Simulation summary

crystal; space group; system; method; energy relative to the unstrained cell [meV/atom]; uniaxial stress, positive in tension [GPa]
rhombohedral Al2NP; R3m; uniaxial strain ∥ [1-100]: -3%, transverse dimensions constant; PBEsol; 7.882; -5.891